{"compound": "CHC adsorbed on Ru(0001) with a precoverage of 3.9 CN nm⁻²", "system": "A = 1.02 nm²", "method": "rev-vdW-DF2", "nearest surface Ru distance from adsorbate C [Å]": 1.98, "d_C–C of the adsorbed species [Å]": 1.40, "carbon–hydrogen bond length in the adsorbate [Å]": 1.09}